Simulation summary

Crystal  Space group  Method  Result
Zr2VCo2  Immm  r²SCAN  shear elastic modulus 45.2 GPa; E 124 GPa; transverse contraction ratio 0.37; crystal density 7.40 g/cm^3; bulk modulus B 165 GPa; universal anisotropy 0.61
NaGdF4  I41/amd  r2SCAN + SOC  spin magnetization 1.00 T
BiMgCrO5  P21/c  r2SCAN+U  Vzz at the Bi nucleus -57.0 ×10²¹ V/m²; asymmetry parameter η of the Bi EFG tensor 0.43; size of the Bi NMR quadrupolar coupling CQ 582 MHz; frequency of the uppermost Bi NQR line 95.6 MHz; Vzz at the Mg nucleus 0.93 ×10²¹ V/m²; asymmetry parameter η of the Mg EFG tensor 0.44
ordered YPd2In0.5Ga1.5  P-4m2  r²SCAN  atomic volume 19 Å^3/atom
NiAuSe4  P2/m  r²SCAN  elastic modulus c11 62.3 GPa; elastic modulus c12 23.5 GPa; elastic modulus c13 16.5 GPa; elastic modulus c22 136 GPa; elastic modulus c23 34.7 GPa; elastic modulus c33 69.3 GPa
Sr2N2S  C2/c  r²SCAN  shortest N–N bond length 1.25 Å; closest Sr–N contact distance 2.48 Å; closest Sr–S contact distance 2.97 Å
Ni6Al3Si  P21/m  r²SCAN  Fermi-level DOS projected onto Ni 3d orbitals (per eV per Ni atom) 0.58; Fermi-level DOS projected onto Al 3p orbitals (per eV per Al atom) 0.26; Fermi-level DOS projected onto Si 3p orbitals (per eV per Si atom) 0.27
DyPt4In4  P63/mmc  r²SCAN  total DOS at the Fermi energy calculated with SOC 0.37 per eV per atom